{"compound": "LaMg4NaSb4", "space_group": "No. 10", "system": "using the NaMg4LaBi4 cell parameters", "method": "DFT (PBEsol)", "theoretical E_gap [eV]": 0.5}